clean (-111) face of HfO<sub>2</sub> in the monoclinic phase, Cl atom (bonded to Al) of intact adsorbed AlCl3, adsorbate coverage of 0.76 per nm² by HSE06 ΔSCF on r²SCAN+rVV10 geometries (remark: not checked against measurements) -> Cl 2p3/2 binding energy shift relative to Cl bonded to Al in gas-phase AlCl<sub>3</sub> -2.24 eV